With PBEsol, we obtain for KCa2TaO5 (Immm, orthorhombic) a static dielectric constant ε0 of 25.
Calculations on CuAg2C3N3S3 (Cm, monoclinic) (+3.6% biaxial strain in the (001) plane, other dimensions held) with PBEsol yield a static dielectric constant ε0 of 6.
With r²SCAN, we obtain for Sc2AsPO6 (R3m, rhombohedral) a static dielectric constant ε0 of 9.
With PBEsol, we obtain for YAgSe2 (P-3m1) (remark: doubtful) a static dielectric constant ε0 of 24.
Calculations on ZnCdGa4O8 (C2/m, monoclinic) with PBEsol (remark: doubtful) yield a static dielectric constant ε0 of 13.
With LDA, we obtain for Sr2SeH2 (I4/mmm) (+4.5% shear strain between [110] and [001]) a static dielectric constant ε0 of 12.
Experimentally, unstrained SiC (4H, P63mc) has a static permittivity of 9.66 (300 K). Calculations on 27R-silicon carbide (R3m, rhombohedral) (+1.6% biaxial strain in the (0001) plane, other dimensions held) with PBEsol yield a static dielectric constant ε0 of 11.
Experimentally, ZnAl2O4 (Fd-3m) has a static permittivity of 8.5 (spinel, ceramic, at microwave frequency). With PBEsol, we obtain for gahnite (zinc aluminate) a static dielectric constant ε0 of 9.
Calculations on SrCaBr4 (Cmmm, orthorhombic) with PBEsol yield a static dielectric constant ε0 of 8.
Calculations on Al4As2PSb (I-4, tetragonal) with PBEsol (remark: doubtful) yield a static dielectric constant ε0 of 12.
With PBEsol, we obtain for CaPbF6 (Fm-3m) a static dielectric constant ε0 of 6.
Calculations on KYS2 (R-3m, rhombohedral) (+2% biaxial strain in the (11-20) plane, other dimensions held) with r²SCAN+D3(BJ)-ATM yield a static dielectric constant ε0 of 11.
With PBEsol, we obtain for Na2GaAlO4 (I-4, tetragonal) a static dielectric constant ε0 of 7.
Calculations on Rb2NaInF6 (I4/m, tetragonal) (+1.2% biaxial strain in the (110) plane) with r²SCAN (remark: doubtful) yield a static dielectric constant ε0 of 8.
With PBEsol, we obtain for AcZn2VN4 (I-42m, tetragonal) (+1% uniaxial strain along [001]) a static dielectric constant ε0 of 23.
With r²SCAN+D3(BJ)-ATM, we obtain for Al4SiC4 (P63mc, hexagonal) a static dielectric constant ε0 of 14.
With r²SCAN, we obtain for Cd3Zn3S2Se4 (Cm, monoclinic) a static dielectric constant ε0 of 9.
With PBEsol, we obtain for Mg4SnSiO8 (P3m1, trigonal) a static dielectric constant ε0 of 11.
Calculations on Sr2Lu2Cu2Se3S3 (Cm, monoclinic) with r²SCAN yield a static dielectric constant ε0 of 15.
Calculations on Sr2CdSe2F2 (P-4m2, tetragonal) with PBEsol yield a static dielectric constant ε0 of 12.
Calculations on MgZnGeO4 (Imma) with r²SCAN yield a static dielectric constant ε0 of 10.
With PBEsol, we obtain for KNaZnTe2 (I-4m2, tetragonal) (remark: doubtful) a static dielectric constant ε0 of 20.
Calculations on Ga2SiO5 (Pnnm) with PBEsol yield a static dielectric constant ε0 of 9.
With PBEsol, we obtain for HgGa4P4S (R3m, rhombohedral) (remark: doubtful) a static dielectric constant ε0 of 14.